We ran rSCAN on the (112̄0) surface plane of wurtzite GaP (5.7 Å thick) (remark: doubtful: it includes the strain energy of another functional's geometry) and found that its specific surface energy is 0.85 J/m2. Experimentally, GaP (F-43m) has a surface energy of 0.94 J/m² ((110) face, fracture energy, fracture experiments).
We ran PBEsol on the (100) surface plane of tetragonal LaTeF (P4/nmm) (6.4 Å thick) and found that its ionization energy is 4.21 eV.
We ran PBE on the (010) surface plane of monoclinic InGaAl₂N₄ (Cm) (6.5 Å thick) and found that its ⟨dNN⟩ is 1.885 Å, its distance between the top and bottom atomic planes of the slab is 5.101 Å and its smallest interatomic separation is 1.800 Å.
We ran PBEsol on trigonal Ge₂Sn (P3̄m1) and found that its volume per atom is 26.7 A^3/atom.
We ran LDA on tetragonal BaSrHf₂O₆ (P4/mmm) and found that its theoretical bandgap energy is 3.55 eV.
When the (010) surface plane of orthorhombic ordered Hf₀.₅Zr₀.₅O₂ (Pmmn) (5.3 Å thick) is calculated with PBE, the ionization energy is 4.34 eV.
We ran PW91 on a neutral Co-on-Sb antisite in rhombohedral TiCoSb (R3m) (-2% biaxial epitaxial strain on (111) (ordered-phase indexing), 24-atom simulation cell) (remark: doubtful: the moment doesn't fit the electron count, so bands are partly filled on this k-mesh) and found that its net spin magnetization integrated over the cell is 1.485 μ_B and its largest single-site spin moment (m_max) is 1.373 μ_B.
When the (112̄0) surface plane of hexagonal HfMoN₂ (P6̄m2) (5.9 Å thick) is calculated with PBE (remark: doubtful: it includes the strain energy of another functional's geometry), the specific surface energy is 2.23 J/m2.
When In on the Nb site in a sheet of Nb₂CS₂ (on 1 of 14 sublattice sites) is calculated with LDA, the unit-cell edge length a is 3.243 Å, the thickness d from the bottommost to the topmost atom is 5.688 Å, the ⟨dNN⟩ (dopant site, 6-fold coordination) is 2.470 Å and the change in the in-plane area per atom is 1.348 %.
We ran PBE on tetragonal MgAl₂ (I4/mmm) and found that its electronic density of states near the Fermi level (within about 0.4 eV) is 0.427 states/eV per atom.
When P substituting for O (next to 2 Ti) in BaTiO3 (Amm2) (1 in 18) is calculated with PBE+U (remark: doubtful), the theoretical largest energy gap near the Fermi level is 0.922 eV. Experimentally, BaTiO3 (P4mm) has a band gap of 3.3 eV (n-type).
When the (100) surface of Mg5S4Te (I-4m2) (6.2 Å film) is calculated with PBEsol, the ⟨dNN⟩ is 2.432 Å, the distance between the top and bottom atomic planes of the slab is 4.944 Å and the smallest interatomic separation is 2.379 Å.
When Ta on the Ti site (site 1 of 2) in rhombohedral MgCdTi₂O₆ (R3) (on 1 of 8 sublattice sites) is calculated with PBE, the theoretical largest energy gap near the Fermi level is 3.216 eV and the theoretical E_gap (HOMO-LUMO) is 0.000 eV.
We ran PBEsol on α-Ga₂O₃ and found that its highest Gamma-point phonon wavenumber of the calculated cell is 669.3 cm-1.
When a sheet of MoReS4 (under +1.6% of biaxial strain in its plane) is calculated with PBEsol, the electronic density of states near the Fermi level (within about 0.4 eV) is 0.450 states/eV per atom.
We ran PBEsol on orthorhombic ordered AlP₀.₂₅As₀.₇₅ (Pmm2) and found that its volume per atom is 22.5 A^3/atom.
When Sc substituting for Ca in CaFCl (P63/mmc) (1 in 8) is calculated with HSE06+D3(BJ)-ATM, the theoretical largest energy gap near the Fermi level is 5.132 eV, the theoretical E_gap (HOMO-LUMO) is 1.836 eV, the net spin magnetization integrated over the cell is 1 μ_B and the largest single-site spin moment (m_max) is 0.547 μ_B.
When B on the Sn site in β-Sn₃N₄ (on 1 of 12 sublattice sites) is calculated with SCAN, the theoretical E_gap (HOMO-LUMO) is 0.000 eV.
When In6Se5S (Cm) is calculated with r²SCAN+D3(BJ), the unit-cell edge length a is 20.39 Å, the unit-cell edge length b is 3.998 Å, the lattice parameter c is 9.580 Å, the crystallographic density Dx is 5.313 g cm⁻³, the ⟨dNN⟩ is 2.614 Å and the lattice parameter β (conventional cell) is 116.7 deg.
We ran PBE+D3 on a two-dimensional crystal of BAs and found that its ionization energy is 4.87 eV.
We ran r2SCAN on the (110) surface plane of orthorhombic PdSn₄ (Ccce) (8.6 Å thick) (remark: doubtful: it includes the strain energy of another functional's geometry) and found that its specific surface energy is 0.53 J/m2.
When rhombohedral Hf₅C₂N₃ (R3̄m) is calculated with PBEsol (remark: doubtful: it includes the strain energy of another functional's geometry), the formation energy is -1.77 eV/atom.
When the (112̄0) surface plane of rhombohedral ordered InP₀.₅Sb₀.₅ (R3m) (8.8 Å thick) is calculated with PBEsol, the electron affinity (EA) is 3.95 eV.
We ran PBE0@PBE on a two-dimensional crystal of Ge₅SiAsP₅ and found that its theoretical largest energy gap near the Fermi level is 2.908 eV and its theoretical E_gap (HOMO-LUMO) is 2.908 eV.